Simulation summary

r2SCAN+rVV10 gives Cs2Sr2BiSb in P4mm (at 300 K) a frequency ω at which the normalized cumulative κ$_L$ of 100 nm grains reaches 50% of 36 cm⁻¹ and a frequency ω at which the normalized cumulative κ$_L$ of 100 nm grains reaches 90% of 122 cm⁻¹. r²SCAN gives NaErSe$_2$ in R$\bar{3}$m (temperature: 300 K) a median speed of the phonons responsible for heat conduction along the easiest heat-flow direction of 1.4 km s⁻¹ and a median relaxation time of heat-carrying phonons along the highest-κ direction of 11 ps. r²SCAN predicts that Li$_2$In$_2$GeS$_6$ in Cc (remark: signs depend on the cell's orientation) has an electro-optic coefficient r$_{42}$ of -0.51 pm/V, an electro-optic coefficient r$_{21}$ of 0.34 pm/V, an electro-optic coefficient r$_{62}$ of -0.27 pm/V and an electro-optic coefficient r$_{13}$ of -0.03 pm/V. PBEsol+SOC gives NbW6Mo in P4/mmm an ω$_p$ of 6.2 eV, a square root of the mean-square Fermi velocity of 0.77 ×10⁶ m/s, an ω$_{log}$ of 20 meV, a λ-weighted rms phonon frequency √⟨ω²⟩ of 22 meV, a λ⟨(ħω)²⟩ of 110 meV² and a phonon energy at 50% of the integrated e-ph coupling strength λ of 21 meV. r²SCAN predicts that Li$_2$HfF$_6$ in P$\bar{3}$1m (temperature: 300 K) has a lattice component of thermal conductivity (κ$_l$) of 3.3 W m⁻¹ K⁻¹, a lattice thermal conductivity without isotope scattering of 3.3 W m⁻¹ K⁻¹, a phonon thermal conductivity κ$_{ph}$ in grains of size 100 nm of 2.8 W m⁻¹ K⁻¹, a lattice heat diffusivity of 1.1 mm²/s, a C$_V$ per unit volume of 3.16 MJ/(m³ K) and a heat-capacity-weighted anharmonic linewidth-to-frequency ratio in percent of 5.0. r²SCAN gives CaAl$_2$Se$_2$S$_2$ in Cccm (temperature: 600 K) a lattice thermal conductivity κ$_L$ in the a direction of 1.8 W m⁻¹ K⁻¹, a lattice thermal conductivity κ$_l$ in the b direction of 0.74 W m⁻¹ K⁻¹ and a lattice thermal conductivity along the c axis of 0.60 W m⁻¹ K⁻¹. r2SCAN+rVV10 predicts that HgCdTeSe in R3m has an average Hg vibrational frequency ω$_{av}$ of 61 cm⁻¹, an average Cd vibrational frequency ω$_{av}$ of 92 cm⁻¹, an average Te vibrational frequency ω$_{av}$ of 112 cm⁻¹ and an average Se vibrational frequency ω$_{av}$ of 138 cm⁻¹. HSE06+SOC predicts that electrons in Sr$_3$MgPtO$_6$ in R$\bar{3}$c (remark: The electrons are so heavy that they may hop rather than move in bands, which the calculation assumes) has a thermopower at 600 K for a doping level of 1e+18 cm⁻³ of -853 μV K⁻¹, a thermopower at 600 K for a doping level of 1e+19 cm⁻³ of -654 μV K⁻¹, a thermopower at 600 K for a doping level of 1e+20 cm⁻³ of -456 μV K⁻¹ and a thermopower at 600 K for a doping level of 1e+21 cm⁻³ of -260 μV K⁻¹. r2SCAN+SOC predicts that holes in La$_6$Al$_2$GeS$_{14}$ in P3 has a thermopower at 600 K for a doping level of 1e+18 cm⁻³ of 616 μV K⁻¹, a thermopower at 600 K for a doping level of 1e+19 cm⁻³ of 419 μV K⁻¹, a thermopower at 600 K for a doping level of 1e+20 cm⁻³ of 232 μV K⁻¹ and a thermopower at 600 K for a doping level of 1e+21 cm⁻³ of 87 μV K⁻¹. r²SCAN gives Sr3Cu2Sc2O5Se2 in I4/mmm an enthalpy of formation of -2.63 eV/atom. r²SCAN predicts that Ca2VO4Cl in Pbcm has an upper limit of the phonon spectrum of 944 cm⁻¹, a highest zone-center longitudinal optical phonon frequency of 938 cm⁻¹, a mean vibrational frequency of 335 cm⁻¹, a Debye temperature from the mean phonon frequency of 642 K, a largest gap in the vibrational density of states (VDOS) of 341 cm⁻¹ and an E$_{ZPE}$ of 62.2 meV/atom. r2SCAN+rVV10 gives SrCaMgSbP in Cmc2$_1$ a root mean square displacement (RMSD) of Sr along the crystallographic a axis at 298 K of 0.098 Å, a root mean square displacement (RMSD) of Sr along the crystallographic b axis at 298 K of 0.105 Å, a root mean square atomic displacement (Sr, ∥ c, 298 K) of 0.124 Å, a root mean square displacement (RMSD) of Ca along the crystallographic a axis at 298 K of 0.096 Å, a root mean square displacement (RMSD) of Ca along the crystallographic b axis at 298 K of 0.118 Å and a root mean square atomic displacement (Ca, ∥ c, 298 K) of 0.096 Å. r²SCAN predicts that Ca2CuRuO6 in P21/c has a vib. free energy (50 K) of 61 meV/atom, a vib. free energy (100 K) of 60 meV/atom, a vib. free energy (200 K) of 51 meV/atom, a vib. free energy (298 K) of 35 meV/atom, a vib. free energy (600 K) of -52 meV/atom and a vib. free energy (1000 K) of -224 meV/atom. r²SCAN gives La$_3$YO$_6$ in Ia$\bar{3}$ an electron Fröhlich parameter α$_e$ of 2.25, an electron polaron binding energy of 153 meV, a conduction-band polaron mass of 1.0 m₀, a Fröhlich electron-phonon coupling parameter for holes of 3.46, a binding energy of the hole polaron of 240 meV and a hole effective mass including the polaron correction of 3.3 m₀. r²SCAN predicts that Pb$_4$Zr$_3$TiO$_{12}$ in P1 has a largest electro-optic tensor element r$_{ij}$ of 19.6 pm/V, a maximum n³r of 272 pm/V and a maximum n³r/ε with ε along the applied field of 5.69 pm/V. r²SCAN predicts that TeO$_2$ in Fdd2 has an energy above the convex hull of 15 meV/atom, a cohesive energy per atom of 3.69 eV/atom, a crystal density of 5.53 g cm⁻³ and a formation enthalpy with spin-orbit coupling of -1.024 eV/atom. When TeO2 (P41212) is measured, the cohesive energy is 3.57 eV per atom (heats of formation) and the formation enthalpy is -77.1 kcal/mol (298 K). When TeO2 (tetragonal 422, P41212) is measured, the density is 5990 kg/m³.